Relaxed structures from a DFT study of a free-standing (112) film of 7 cation layers cut from tetragonal (P42/nmc) ZrO2; indexed on a 3.6 × 3.6 × 5.2 Å cell, bare

They can include metastable forms, forms that only their symmetry keeps from distorting, and reference structures, such as a clean host or a free molecule. Many lattices were held, and may come from another functional. Learned potentials proposed many of the starting structures, and made any amorphous part.

A film (28 O and 14 Zr atoms), relaxed in r2SCAN+rVV10:
42
Lattice="5.0837 0 0 0 7.2749 0 0 0 26.1" pbc="T T F"
O 1.786 2.23 7.014
O 4.171 5.394 7.307
O 1.715 6.008 7.676
Zr 2.637 0.639 7.761
O 4.072 2.292 7.83
Zr 2.789 3.993 7.764
Zr 0.159 5.823 8.982
O 1.348 3.849 9.264
O 3.958 0.177 9.363
O 1.42 0.756 9.392
Zr 5.018 2.265 9.578
O 3.873 4.262 9.6
O 3.553 2.171 10.982
O 1.068 5.833 10.95
Zr 2.472 0.414 11.263
Zr 2.446 4.109 11.255
O 1.095 2.4 11.443
O 3.494 5.96 11.592
Zr 5.041 5.926 12.901
O 1.262 0.263 12.974
O 3.777 3.857 12.956
O 3.796 0.691 13.127
O 1.286 4.373 13.144
Zr 0.019 2.3 13.199
O 1.566 2.269 14.509
O 3.966 5.828 14.658
Zr 2.588 0.54 14.839
Zr 2.615 4.121 14.845
O 1.508 6.057 15.119
O 3.992 2.396 15.15
O 1.188 3.967 16.502
Zr 0.042 5.966 16.523
O 3.64 0.199 16.709
O 1.102 0.776 16.737
O 3.713 4.381 16.838
Zr 4.902 2.407 17.118
Zr 2.423 0.318 18.34
Zr 2.272 4.237 18.336
O 0.989 5.935 18.271
O 3.35 2.221 18.425
O 0.895 2.83 18.793
O 3.275 6.002 19.086
